Q: What does r2SCAN give for the Os(Hf) defect in monoclinic hafnia (P2_1/c, #14) (net spin 1 μB at charge -1 and 0 μB at charge -2) (remark: the host also self-traps holes; such energies were too low in their lab check)?
A: The vertical emission energy if radiative (hole capture at charge -2) is 2.72 eV.

Task: estimate the HISS result for interstitial Ge in diamond cubic Si (Fd-3m) (net spin 1 μB at charge +1 and 0 μB at charge 0, in a metastable form at charge +1) (remark: one charge is never the lowest (negative U); such values missed their lab check).
Answer: vertical emission energy if radiative (electron capture at charge +1) 0.57 eV, vertical photoionization energy (electron release from charge 0) 1.18 eV, vertical emission energy if radiative (hole capture at charge 0) 0.24 eV and vertical photoionization energy (hole release from charge +1) 0.84 eV

Task: estimate the DD-r2SCAN result for C on N's site in β-Si3N4 (P63/m) (on the N site with 3 Si neighbours at a mean 1.73 Å, net spin 0 μB at charge +1 and 1 μB at charge 0) (remark: such values missed their lab check).
Answer: vertical emission energy if radiative (electron capture at charge +1) 1.84 eV, vertical photoionization energy (electron release from charge 0) 6.78 eV, vertical emission energy if radiative (hole capture at charge 0) 0.17 eV and vertical photoionization energy (hole release from charge +1) 5.11 eV